DFT results

A surface Ti atom (bonded to 3 O, and to 2 O of the adsorbate; 0.6 Å above the adsorbate-free surface's top heavy atom) beside reacted O2 (turned into HO2 (with H from the slab, on Ti)) on O-terminated TiN(111) (1 ML of O on the sites of the next N layer, with H on one third of the O atoms) (surface concentration Γ = 1.08 nm⁻²) was studied in r2SCAN ΔSCF on r2SCAN+rVV10 geometries (remark: its lab check passed, but had no case like this; an idealized termination; its calibration, in a metal, may not carry over; other products may be lower), where its Ti 2p3/2 core-level binding energy relative to E_F (calibrated against one experimental peak) equals 455.97 eV. A surface Ti atom (bonded to 8 Si, and to C of the adsorbate; level with the adsorbate-free surface's top heavy atom) beside intact adsorbed C2H6 on bare (001) surface of C54-TiSi2 (surface concentration Γ = 0.64 nm⁻²) was studied in r2SCAN ΔSCF on r2SCAN+rVV10 geometries (remark: its lab check passed, but had no case like this; the thin slab distorts; the surface is metastable, as it has a lower form; its calibration, in a metal, may not carry over), where its Ti 2p3/2 core-level binding energy relative to E_F (calibrated against one experimental peak) equals 453.89 eV. A Ti atom (bonded to 2 O at 1.85 to 2.20 Å and 4 N at 2.07 to 2.15 Å; bonded to the added O; in the electrode's outer plane) at O on N's site (in the electrode's outer plane) in a stack of amorphous HfO2 between TiN(001) electrodes with 5.2 more O per nm² was studied in PBEsol ΔSCF on r2SCAN geometries (remark: atoms' shifts narrowly missed their lab check; one small model of the interface; the stack has a lower, rebuilt form), where its Ti 2p3/2 core-level binding energy referenced to E_F and calibrated against one experimental peak equals 456.06 eV, its Ti 2p CLS vs. the average BE in the defect-free electrode interior equals 0.55 eV, its Ti 2p binding energy shift due to initial-state effects, relative to the line averaged over the electrode interior before the defect is introduced equals 0.45 eV and its core-hole relaxation part of the Ti 2p chemical shift with respect to the average line inside the electrode in the pristine structure equals 0.10 eV. fluorinated rutile TiO2(110), with 5.2 terminal F and 5.2 bridging F per nm² was studied in PBEsol ΔSCF on r2SCAN+rVV10 geometries (remark: its lab check passed, but had no case like this; one of several forms of this termination; the surface is metastable, as it has a lower form; its calibration, in a metal, may not carry over), where its interior Ti 2p3/2 XPS peak position (ca. 5 Å deep) on a vacuum-referenced binding-energy scale calibrated with one measured line equals 464.52 eV.